First-principles data

| Formula | Symmetry | Functional | ρ × λ (worst axis) [×10⁻¹⁶ Ω m²] | Spin polarisation of the current [%] |
|---|---|---|---|---|
| Sc2Ru3Cu | R-3m | DFT (r2SCAN) | 16.5 | -13 |